tetragonal In2B2PSb3 (space group P-4m2, #115) by r²SCAN => a-axis lattice constant 4.004 angstrom, c 11.87 angstrom, D_calc 5.650 g/cm³, mean nearest-neighbor separation 2.422 angstrom, average nearest-neighbor distance around Sb (CN = 2) 2.359 angstrom
PdAl6Ge2 (space group P31m) by PBEsol => a-axis lattice constant 6.662 angstrom, c 3.907 angstrom
MgZnMo2N4 (space group P-3m1), C substituting for N (next to 3 Mg and 3 Mo), 1 in 16 by r²SCAN => a-axis lattice constant 2.912 angstrom, c 10.82 angstrom, average distance from the dopant site to its 6 nearest neighbors 2.161 angstrom, volumetric strain based on volume per atom 0.861 %
monoclinic Sn6S5 (space group C2/m, #12) by r²SCAN => a-axis lattice constant 7.062 angstrom, cell length b 12.85 angstrom, c 6.587 angstrom, D_calc 5.243 g/cm³, mean nearest-neighbor separation 2.663 angstrom, lattice angle β of the conventional cell 112.4 deg
orthorhombic Zr8Ni3Au (space group C222, #21) by r²SCAN => a-axis lattice constant 5.255 angstrom, cell length b 9.376 angstrom, c 9.275 angstrom
orthorhombic Sc2IrPtIn4 (space group Amm2, #38) by r²SCAN => a-axis lattice constant 8.506 angstrom, cell length b 3.802 angstrom, c 10.20 angstrom
tetragonal TiHfCN (space group P4mm, #99), boron substitutional on carbon (site 1 of 3), 1/12 substitution by r²SCAN => a-axis lattice constant 3.147 angstrom, c 13.42 angstrom, average distance from the dopant site to its 6 nearest neighbors 2.229 angstrom, volumetric strain based on volume per atom 0.429 %
RuIrCu2Al8 (space group C222), Pb substituting for Al (next to 11 Al, 2 Cu, 1 Ir and 1 Ru), 1 in 24 by r²SCAN => a-axis lattice constant 5.032 angstrom, cell length b 8.427 angstrom, c 8.723 angstrom, average distance from the dopant site to its 15 nearest neighbors 3.080 angstrom, volumetric strain based on volume per atom 2.170 %